Calculated properties

VS2 (vanadium disulfide), two-dimensional structure, at the lattice parameters of VSe2
functional: vdW-DF
magnetic moment per atom: 0.33 μ_B/atom

Fe2Co2Ni (space group R3m)
functional: DFT (PBE)
magnetic moment per atom: 1.80 μ_B/atom

Pt2V2O7 (space group Fd-3m)
functional: PBE+U
magnetic moment per atom: 0.36 μ_B/atom

MoTa2VO8 (space group Cm), +1% (001) biaxial strain
functional: DFT (PBE)
magnetic moment per atom: 0.25 μ_B/atom

Ca2Ni7P4 (space group Pmn2_1)
functional: DFT (PBE)
magnetic moment per atom: 0.00 μ_B/atom

KLaMn2O6 (space group P4/mmm), ferromagnetic (001) sheets with alternating magnetization
functional: DFT (PBEsol)
magnetic moment per atom: 0.00 μ_B/atom

inverse spinel ferroferric oxide
functional: AM05+U
magnetic moment per atom: 0.56 μ_B/atom
expt.: saturation moment per atom = 0.6 μB (spinel, from saturation magnetisation)

Sr2CoWO6 (strontium cobalt tungstate) (space group I4/m)
functional: rSCAN
magnetic moment per atom: 0.30 μ_B/atom

MnSe2 (manganese diselenide) (space group Pa-3), +3% (001) biaxial strain
functional: HSE03
remark: not the ground state
magnetic moment per atom: 0.34 μ_B/atom
expt.: MnSe2 (P-3m1): saturation moment per atom = 1.3 μB (monolayer, film, approximate, MBE-grown on GaSe-seeded GaAs)

Cr4MnFeB4 (space group P4/m), +1.5% uniaxial strain along [001], other dimensions held
functional: DFT (PBEsol)
magnetic moment per atom: 0.33 μ_B/atom

BeCo (space group Pm-3m)
functional: DFT (PBE)
magnetic moment per atom: 0.19 μ_B/atom

Pb2FeTaO6 (space group Fm-3m), spins alternating (001) planes
functional: DFT (r2SCAN)
magnetic moment per atom: 0.00 μ_B/atom